- Zn₉Au₂Y in I4₁/amd, tetragonal: DFT-r2SCAN shear modulus 46 GPa, Young's modulus 120 GPa